DFT results

Q: What does r²SCAN with spin–orbit coupling give for RbK3In2Cl6 in C2/m?
A: The electronic band gap at the r2SCAN+SOC level is 3.68 eV.

Q: What does r²SCAN with spin–orbit coupling give for C₁₄H₁₂BClN₂O₂ in C2/m, No. 12?
A: The electronic band gap at the r2SCAN+SOC level is 2.94 eV.

Q: What does r²SCAN with spin–orbit coupling give for KPt2Te3 in R-3m?
A: The electronic band gap at the r2SCAN+SOC level is 0.40 eV.

Q: What does r²SCAN with spin–orbit coupling give for Tl₂CaCeS₄ in P2/m, No. 10?
A: The electronic band gap at the r2SCAN+SOC level is 0.33 eV.

Task: estimate the r²SCAN with spin–orbit coupling result for Ga3O3N in P-6.
Answer: electronic band gap at the r2SCAN+SOC level 1.67 eV

Task: estimate the r²SCAN with spin–orbit coupling result for Na3GaB4O9 in P21/m.
Answer: electronic band gap at the r2SCAN+SOC level 5.17 eV

Q: What does r²SCAN with spin–orbit coupling give for Ca3(BO3)2 in P-1?
A: The electronic band gap at the r2SCAN+SOC level is 4.71 eV.

Q: What does r²SCAN with spin–orbit coupling give for YPTeS₃ in P1̄, No. 2?
A: The electronic band gap at the r2SCAN+SOC level is 1.07 eV.

Q: What does r²SCAN with spin–orbit coupling give for K₂Cr₂HAsO₁₀ in P3₂21, No. 154?
A: The electronic band gap at the r2SCAN+SOC level is 3.12 eV.

Task: estimate the r²SCAN with spin–orbit coupling result for Cs3TlW2S8 in P-3m1.
Answer: electronic band gap at the r2SCAN+SOC level 1.99 eV

Q: What does r²SCAN with spin–orbit coupling give for Pa₂OBr₈ in Immm, No. 71?
A: The electronic band gap at the r2SCAN+SOC level is 1.96 eV.

Task: estimate the r²SCAN with spin–orbit coupling result for Sb3AsS6 in Pmc21.
Answer: electronic band gap at the r2SCAN+SOC level 1.04 eV

Q: What does r²SCAN with spin–orbit coupling give for AgHg₂BSe₄ in I4̄, No. 82?
A: The electronic band gap at the r2SCAN+SOC level is 0.06 eV.

Q: What does r²SCAN with spin–orbit coupling give for Cs2TiNb6O18 in P-3m1?
A: The electronic band gap at the r2SCAN+SOC level is 3.02 eV.

Task: estimate the r²SCAN with spin–orbit coupling result for Fr₂KAs in P6₃/mmc, No. 194.
Answer: electronic band gap at the r2SCAN+SOC level 0.13 eV

Task: estimate the r²SCAN with spin–orbit coupling result for K₃Y₂SbTe₆ in C2/m, No. 12.
Answer: electronic band gap at the r2SCAN+SOC level 1.99 eV